O₂ on 1/2 ML O/Pt(111); BEEF-vdW (VASP); O2 dissociation barrier 1.3 eV; O2 dissociative adsorption energy 0.509 eV; work function before O2 arrives 6.32 eV
O₂ on 3/4 ML O/Co(0001); PET-MAD (a learned potential); O2 dissociation barrier 0.00 eV; O2 dissociative adsorption energy -3.12 eV